amorphous Nb2O5, reaction Nb-O + NH3 → Nb-NH2 + H-O of one molecule with one Nb-O bond, at one 2.05 Å bond picked as typical, with the attacked Nb bonded to 7 O, and the leaving O to 2 Nb at an angle of 110° to the bond by transition-state theory on r2SCAN+rVV10 (remark: not checked against measurements; a learned potential made the glass; other bonds change too; the search is unsure in glasses with a metal; includes the molecule's move from another atom, where it may react more easily; the attacked bond doesn't fully break; no tunnelling or back reaction) → log10 of the rate constant in s⁻¹ (once the molecule is beside the bond, 400 °C) -2.1, log10 of the rate constant in s⁻¹ (once the molecule is beside the bond, 900 °C) 4.1
Rh2Si [Pnma], interstitial C next to a vacancy of Rh, vacancy on the 4c Rh site whose nearest neighbor is Si at 2.47 Å by r2SCAN → relaxation volume (192-site supercell) 5.3 Å³, distance from the defect atom to the nearest Si atom 1.86 Å, distance from the C defect atom to the center of the vacant site 2.00 Å, Bader charge of the C defect atom -1.11 e
gaseous CuF(OH), name: fluoro(hydroxo)copper by G0W0@ωB97X-D3(BJ)//ωB97X-D3(BJ) (remark: not checked against measurements) → binding energy of occupied level 13 (counted from the highest, with levels of like energy grouped) 14.8 eV, binding energy of occupied level 14 (counted from the highest, with levels of like energy grouped) 15.5 eV, binding energy of occupied level 15 (counted from the highest, with levels of like energy grouped) 15.9 eV, binding energy of occupied level 16 (counted from the highest, with levels of like energy grouped) 16.1 eV, binding energy of occupied level 17 (counted from the highest, with levels of like energy grouped) 17.9 eV, binding energy of occupied level 18 (counted from the highest, with levels of like energy grouped) 30.9 eV
α-cristobalite SiO₂(101) with a single-silanol density of 4.9 nm⁻², band of the antisymmetric deformation of CH3 bonded to Si (4 modes per cell) at the reacting site after the step O-H* + SiMe3(OMe) → O-SiMe2(OMe)* + CH4, computational cell 1.6 nm² in area by r2SCAN+rVV10 (remark: not checked against measurements; the product may have lower forms) → infrared intensity (per cell, field normal to the surface) 6.4 km/mol
Co segregant at the N-terminated Rh(111)/WC-type TaN(0001) coincidence interface, Γ = 1/1.00 atoms/nm², 16:13 interface supercell, twisted by 13.9°, TaN lattice strained 1.5% and 1.5% by PBEsol (remark: not checked against measurements; an idealized interface, with no sites tried inside the TaN) → segregation energy from a substitutional site in bulk Rh (negative if bound) (most stable site) -0.35 eV
aqueous Zr(OH)F₂-OZr(OH)₃ + HF + H₃O⁺ reaction (Zr–O cleavage, ZrO₂ cluster model), 3 additional explicit water molecules, 1 M preassociated etchant, incoming ligand binds to the metal first by PBE0-D3(BJ)/SMD//B3LYP-D4 (remark: this method missed its lab check; the metal has fewer neighbors than in many solids, so may react far more easily than its film; the metal may hold too few waters; ωB97M-V's barriers on metals are below measured ones; forms with a further bridge, which can be much lower, were left out) → Gibbs energy barrier at 25 °C (largest rise from the reactants or any minimum reached first) 57.8 kJ/mol, log10 of the Eyring rate per bond in s⁻¹ (25 °C, 1 mol/L of preassociated etchant) 2.7
amorphous GaZnO_x (Ga/Zn = 1/2), Zn atom (bonded to 4 O; 2.39 Å from the defect) at interstitial H (charge -1; as a hydroxyl; nearest metals Zn at 2.3 Å, Zn at 2.4 Å, Zn at 2.4 Å, Zn at 2.7 Å and Ga at 2.9 Å) by LAK on r2SCAN geometries (remark: such values missed their lab check; a learned potential made the glass; it may ionize in a larger cell; metals trap two of the electrons, and in HSE06 such forms are almost never as stable as charge +1; includes a lasting rearrangement of the glass) → quadrupole coupling C_Q of ⁶⁷Zn -24.9 MHz
the reaction O3* → O2* + O* on Ru(10-15) precovered with 2.2 tmm per nm², 1.35 nm² cell, tmm: trimethylenemethane by harmonic transition-state theory on optB88-vdW//rev-vdW-DF2 (remark: the same calculation in rev-vdW-DF2 missed its lab check on clean surfaces' barriers; an adsorbed state may be short-lived; it may split as it lands; the layer has a lower arrangement that the search missed; the layer rearranges into a higher form than its reference, and a lower one may exist; the search may have missed a lower arrangement of the layer; the barrier may be far too high, as the top wasn't joined to the reactant; no saddle, as the path falls straight to the products; further bonds break past the saddle) → log10 of the forward rate constant in s⁻¹ (200 °C) 4.1, log10 of the forward rate constant in s⁻¹ (300 °C) 5.6, log10 of the forward rate constant in s⁻¹ (400 °C) 6.7